First-principles data

the reaction Al(C2H5)3(g) + Co(CO)3(NO)(g) → CoAl(s) + 3 C2H4(g) + 3 CO(g) + 3/2 H2(g) + NO(g) by ωB97M(2) with measured sublimation enthalpies and rev-vdW-DF2's formation energy of the solid (remark: the same calculation in ωB97M-V missed its lab check) -> reaction enthalpy at 298 K 5.58 eV
reaction AlH3(N(CH3)3)(g) + 1/2 [RhCl3]2(g) → RhAl(s) + N(CH3)3(g) + 3 HCl(g) by CCSD(T) with measured sublimation enthalpies and rev-vdW-DF2's formation energy of the solid -> reaction enthalpy at 298 K -4.52 eV
reaction Rh(EtCp)(cod)(g) + 81/2 O3(g) → Rh(s) + 15 CO2(g) + 81/2 O2(g) + 21/2 H2O(g), cod: 1,5-cyclooctadiene by ωB97M-V with measured sublimation enthalpies (remark: this method missed its lab check) -> reaction enthalpy at 298 K -164.14 eV
reaction Ru(cod)(CO)3(g) + 8 (CH3)2NNH2(g) → Ru(s) + 8 CH3NCH2(g) + 8 HCN(g) + 3 CO(g) + 14 H2(g), cod: 1,5-cyclooctadiene by CCSD(T) with measured sublimation enthalpies -> reaction enthalpy at 298 K 11.16 eV
reaction Ru(acac)2(CO)2(g) + 6 Al(C2H5)3(g) → RuAl6(s) + 2 CH3CCC(CH3)O(g) + 11 C2H4(g) + 7 C2H6(g) + 2 CO(g) + H2(g) + 2 H2O(g), acac: acetylacetonate by ωB97M(2) with measured sublimation enthalpies and rev-vdW-DF2's formation energy of the solid (remark: the same calculation in ωB97M-V missed its lab check) -> reaction enthalpy at 298 K 7.44 eV
reaction Ni(iPr-dad)2(g) + 2 SiH3N(CH3)2(g) → NiSi2(s) + 4 CH3C(CH2)NH2(g) + 2 CH3NCH2(g) + 2 C2H4(g) + 2 H2(g), iPr-dad: 1,4-diisopropyl-1,4-diazabutadiene by ωB97M(2) with measured sublimation enthalpies and rev-vdW-DF2's formation energy of the solid (remark: the same calculation in ωB97M-V missed its lab check) -> reaction enthalpy at 298 K 3.20 eV
reaction Ti(N(CH3)2)3Cp(g) + Al(C2H5)3(g) → TiAl(s) + 7 C2H4(g) + 3 HCN(g) + 7/2 H2(g) by CCSD(T) with measured sublimation enthalpies and rev-vdW-DF2's formation energy of the solid -> reaction enthalpy at 298 K 9.35 eV
overall reaction 2 IrF6(g) + 15 AlH(CH3)2(g) → Ir2Al9(s) + 6 Al(CH3)F2(g) + 9 CH3(g) + 15 CH4(g) by ωB97M-V with measured sublimation enthalpies and rev-vdW-DF2's formation energy of the solid (remark: this method missed its lab check) -> reaction enthalpy at 298 K -35.85 eV
reaction 5 TaF5(g) + 37/4 SiCl4(g) + 37/2 H2(g) → Ta5Si3(s) + 25/4 SiF4(g) + 37 HCl(g) by ωB97M-V with measured sublimation enthalpies and rev-vdW-DF2's formation energy of the solid (remark: this method missed its lab check) -> reaction enthalpy at 298 K 15.69 eV
the reaction Mo(PhEt)2(g) + 32/3 O3(g) → Mo(s) + 16 CO2(g) + 10 H2(g), PhEt: ethylbenzene by ωB97M-V with measured sublimation enthalpies (remark: this method missed its lab check) -> reaction enthalpy at 298 K -86.15 eV
the reaction Ti(N(CH3)2)2Cl2(g) + 11/3 Al(C2H5)3(g) → Al3Ti(s) + 2/3 AlCl3(g) + 2 CH3NCH2(g) + 11 C2H4(g) + 13/2 H2(g) by CCSD(T) with measured sublimation enthalpies and rev-vdW-DF2's formation energy of the solid -> reaction enthalpy at 298 K 10.29 eV
the reaction TaBr5(g) + 5 Al(CH3)3(g) → Ta(s) + 5 Al(CH3)2Br(g) + 5 CH3(g) by CCSD(T) with measured sublimation enthalpies -> reaction enthalpy at 298 K 5.83 eV
reaction Cu(hfac)(vtms)(g) + 3 Al(CH3)3(g) → CuAl2(s) + Al(hfac)(CH3)2(g) + vtms(g) + 7/3 CH3CCH(g) + 35/6 H2(g), hfac: hexafluoroacetylacetonate, vtms: vinyltrimethylsilane, SiC5H12 by ωB97M-V with measured sublimation enthalpies and rev-vdW-DF2's formation energy of the solid (remark: this method missed its lab check) -> reaction enthalpy at 298 K 3.87 eV
reaction IrH(PF3)4(g) + SiH2Cl2(g) → IrSi(s) + 4 PF3(g) + 1/2 H2(g) + 2 HCl(g) by ωB97M(2) with measured sublimation enthalpies and rev-vdW-DF2's formation energy of the solid (remark: the same calculation in ωB97M-V missed its lab check) -> reaction enthalpy at 298 K 3.13 eV
reaction NbH3Cp2(g) + 2 SiHCl3(g) + 11/6 H2(g) → NbSi2(s) + CpH(g) + 5/3 CH3CCH(g) + 6 HCl(g) by ωB97M-V with measured sublimation enthalpies and rev-vdW-DF2's formation energy of the solid (remark: this method missed its lab check) -> reaction enthalpy at 298 K 5.58 eV
reaction TiBr4(g) + 9/2 SiH2Cl2(g) → TiSi(s) + 3 SiHCl3(g) + 1/2 SiBr2(g) + 3/2 H2(g) + 3 HBr(g) by ωB97M-V with measured sublimation enthalpies and rev-vdW-DF2's formation energy of the solid (remark: this method missed its lab check) -> reaction enthalpy at 298 K 1.72 eV
reaction MoOCl4(g) + 5/2 Si2H6(g) → MoSi2(s) + 2 SiCl2(g) + SiO(g) + 15/2 H2(g) by ωB97M(2) with measured sublimation enthalpies and rev-vdW-DF2's formation energy of the solid (remark: the same calculation in ωB97M-V missed its lab check) -> reaction enthalpy at 298 K -1.54 eV
reaction Ir(acac)(CO)2(g) + 19/2 O3(g) → Ir(s) + 3 CO2(g) + 4 CO(g) + 19/2 O2(g) + 7/2 H2O(g), acac: acetylacetonate by ωB97M-V with measured sublimation enthalpies (remark: this method missed its lab check) -> reaction enthalpy at 298 K -36.27 eV
reaction Co(iPr-dad)2(g) + 2 SiH2Cl2(g) → CoSi2(s) + 2 CH3CH(CH3)NCCHNC(CH3)CH3(g) + 2 H2(g) + 4 HCl(g), iPr-dad: 1,4-diisopropyl-1,4-diazabutadiene by ωB97M-V with measured sublimation enthalpies and rev-vdW-DF2's formation energy of the solid (remark: this method missed its lab check) -> reaction enthalpy at 298 K 5.02 eV
reaction Rh(CH2CHCH2)3(g) + 5/2 SiH2Cl2(g) → RhSi(s) + 3 CH3CHCH2(g) + 3/2 SiCl2(g) + 2 HCl(g) by ωB97M(2) with measured sublimation enthalpies and rev-vdW-DF2's formation energy of the solid (remark: the same calculation in ωB97M-V missed its lab check) -> reaction enthalpy at 298 K 0.32 eV
reaction Al(C2H5)3(g) + 1/4 [CuCl]4(g) → Cu(s) + Al(C2H5)2Cl(g) + 1/2 C2H4(g) + 1/2 C2H6(g) by ωB97M-V with measured sublimation enthalpies (remark: this method missed its lab check) -> reaction enthalpy at 298 K -1.12 eV
reaction Ti(CH3)Cl3(g) + 7/2 SiH4(g) → TiSi2(s) + 3/2 SiCl2(g) + 13/2 H2(g) + CH4(g) by CCSD(T) with measured sublimation enthalpies and rev-vdW-DF2's formation energy of the solid -> reaction enthalpy at 298 K 0.28 eV
reaction Pt(MeCp)(CH3)3(g) + 2 SiH3Cl(g) → PtSi(s) + cyclo[C(CH2)CHCHCHCH](g) + SiCl2(g) + 3/2 C2H4(g) + 5 H2(g) by ωB97M(2) with measured sublimation enthalpies and rev-vdW-DF2's formation energy of the solid (remark: the same calculation in ωB97M-V missed its lab check) -> reaction enthalpy at 298 K 1.39 eV
reaction 2 Ni(CH2CHCH2)Cp(g) + 1/2 Si2Cl6(g) + 11/10 H2(g) → Ni2Si(s) + 16/5 CpH(g) + 3 HCl(g) by ωB97M-V with measured sublimation enthalpies and rev-vdW-DF2's formation energy of the solid (remark: this method missed its lab check) -> reaction enthalpy at 298 K -1.24 eV